DFT results

| formula | space group | system | functional | first-shell N bond distance (max.) [Å] | ⟨ε⊥⟩ [%] |
|---|---|---|---|---|---|
| YSc4GaN6 | P2/m | +4.5% uniaxial strain along [100] | r2SCAN | 2.504 | -0.770 |